Simulation summary

According to HSE06 + SOC, Ga for Si in plane 4 (site 4, with 4 Si as neighbours) at a contact of amorphous Ti0.50Si0.50 on Si, sample 9 has a segregation energy ΔE$_{seg}$ vs. bulk of -1.23 eV and an n-SBH change of 0.621 eV.

At the r²SCAN (our DFT code, on a learned potential's structure) level, a Σ5(310) grain boundary in Cu with S in hole 3 shows a specific resistance γ$_{R}$ of 0.8011 fΩ m².

According to r²SCAN (our DFT code, four layers), O* on strained Rh(111) (ε = +0.7%) has an adsorption energy of atomic oxygen at 1/4 monolayer coverage of -2.11 eV and a perpendicular O vibrational frequency at 1/4 ML of 467 cm^-1.

At the PET-MAD (a learned potential) level, O2 on Pd(111), with oxygen at 1/4 ML shows an E$_{act}$ (O$_{2}$ diss.) of 0.00 eV and a dissociative chemisorption energy ΔE$_{diss}$ of O$_{2}$ of -3.01 eV.

At the r²SCAN (VASP) level, oxygen on the (0001) face of ruthenium after a 30-langmuir dose of O$_{2}$ at 450 K shows a differential O adsorption energy at the final coverage of -2.40 eV and an average O adsorption energy of -2.74 eV.

According to the mean of r²SCAN and BEEF-vdW, chemisorbed O on 1 ML Ru/Pt(111) has an adsorption energy of atomic oxygen at 1/4 monolayer coverage of -3.12 eV, an oxygen adsorption energy for the coverage step from 1/4 to 1/2 ML of -2.63 eV, an E$_{ads}$(O) from 1/2 to 1 ML of -2.31 eV, a ΔΦ at 1/4 ML of -0.029 eV, a perpendicular O vibrational frequency at 1/4 ML of 397 cm^-1 and a ΔE for exchanging the top two layers in the presence of oxygen of 0.41 eV/atom.

At the the mean of r²SCAN and BEEF-vdW level, O2 on Pt(111), with oxygen at 3/8 ML, away from the pair shows an E$_{act}$ (O$_{2}$ diss.) of 0.59 eV, a dissociative chemisorption energy ΔE$_{diss}$ of O$_{2}$ of -0.333 eV and a work function prior to adsorption of O$_{2}$ of 6.08 eV.

At the BEEF-vdW (Quantum ESPRESSO) level, adsorbed oxygen on a single-layer Co skin on Fe(110) (slab strained by +4%) shows an adsorption energy of atomic oxygen at 1/4 monolayer coverage of -2.56 eV, an oxygen adsorption energy for the coverage step from 1/4 to 1/2 ML of -1.89 eV, an E$_{ads}$(O) from 1/2 to 1 ML of -1.32 eV, a ΔΦ at 1/4 ML of 0.68 eV and a perpendicular O vibrational frequency at 1/4 ML of 415 cm^-1.